First-principles data

r2SCAN+rVV10 run on amorphous Al3O3N, reaction Al-O + NH3 → Al-NH2 + H-O of one molecule with one Al-O bond, at one 1.86 Å bond picked as typical, with the attacked Al bonded to 5 O and 1 N, and the leaving O to 3 Al at angles of 129° and 140° to the bond, at the transition state (remark: a learned potential made the glass; other bonds change too) finished: Al–O distance (attacked atom to leaving atom) = 2.73 angstrom, Al···N separation of the attacked centre and the guest molecule's N = 1.84 angstrom, d(N_molecule–H_transferred) = 1.09 angstrom, separation between the departing oxygen and the hydrogen being transferred = 1.40 angstrom